First-principles data

Calculations on tetragonal TiRh3Zn2 (P4/nmm) with r²SCAN yield a ΔH_f of -0.74 eV per atom.